Crystal & Space group & Functional & Result \\
\hline
Gd2CuZnAs2O2 & P-4m2 & r²SCAN & PDOS(EF) of oxygen 2p orbitals per eV per atom of O 0.023 \\
Ac2(CN2)S2 & C2/m & HSE06 & calculated band-gap energy 4.1 eV \\
Y3AsO6 & Cmc21 & HSE06 & calculated band-gap energy 4.1 eV \\
Y8PtGa2 & C2/m & r²SCAN & D(EF) with spin-orbit interaction 0.72 per eV per atom \\
MnAl2Cl8 & C2/c & r2SCAN+U+rVV10 & mean atomic spin moment of manganese including its induced spin density 5 Bohr magnetons \\
RhIr2B2 & P21/m & r²SCAN & N(EF) 0.52 per eV per atom \\
V6Zn2C & P-62m & r²SCAN & mean Bader effective charge QB of V 0.63 e; mean Bader effective charge QB of Zn -0.95 e; mean Bader effective charge QB of C -1.89 e \\
La4CoZn & F-43m & r²SCAN & ħω_p (intraband, unscreened) 1.34 eV; energy of the lowest-lying plasmon 10.16 eV; −Re(ε)/Im(ε) at a wavelength of 633 nm 0.43; solar absorptance αs (opaque) 32 %; VLT (10 nm film) 19 %; ⟨ε2^inter⟩ (800–2500 nm) 63 \\